compound & space group & case & method & remark & EA [eV] \\
\hline
Bi$_{2}$Sb$_{2}$Ga$_{2}$Te$_{9}$ & C2/m, monoclinic & two-dimensional crystal, 1L nanosheet & r2SCAN+rVV10 & - & 4.6 \\
orthorhombic perovskite yttrium indate & - & (1 0 0) surface, 11.6 Å thick & HSE06 & - & 3.3 \\
BiSO$_{3}$F & P2$_{1}$/m, monoclinic & (0 1 0) surface, 10.6 Å thick & HSE12+SOC & - & 3.9 \\
NaReF6 & Fm-3m & (001) surface, 12.6 Å film & HSE06 & doubtful & 6.4 \\
Mn$_{2}$GeBr$_{6}$ & C2/m, monoclinic & two-dimensional crystal, 1L nanosheet & rVV10 & - & 4.5 \\
TlGeF2Br & P21/m & sheet, 2 layers & HISS+SOC & doubtful: the cell may not be fully relaxed & 3.0 \\
WAlN$_{2}$ & P3m1, trigonal & (11-20) surface, 6.0 Å thick & optB88-vdW & - & 4.0 \\
ordered Sn$_{0.75}$Ge$_{0.25}$SSe & - & two-dimensional crystal & HISS & - & 5.3 \\
CsNa$_{2}$H$_{2}$F & Immm, orthorhombic & (0 1 0) surface, 6.9 Å thick & HSE06 & - & 0.7 \\
NaIn$_{2}$I$_{3}$ & Immm, orthorhombic & (0 0 1) surface, 7.2 Å thick & LDA & - & 3.8 \\
germanium(II) telluride & - & two-dimensional crystal & r2SCAN & doubtful & 3.5 \\
LiHTe & Pmc2$_{1}$, orthorhombic & (1 1 0) surface, 7.4 Å thick & r2SCAN+D4 & - & 2.2 \\
La2GeI2 & R-3m & sheet, 2 layers & r2SCAN+D3(BJ)-ATM & - & 4.4 \\
Cs$_{2}$NaScH$_{6}$ & Fm-3m, cubic & (1 1 0) surface, 9.4 Å thick & HSE06 & - & 1.7 \\
AgTlO$_{2}$ & R-3m, rhombohedral & (11-20) surface, 12.0 Å thick & HSE03 & - & 5.1 \\
V$_{2}$Cr$_{2}$GaSe$_{8}$ & Imm2, orthorhombic & (1 1 0) surface, 5.0 Å thick & PBEsol & - & 5.0 \\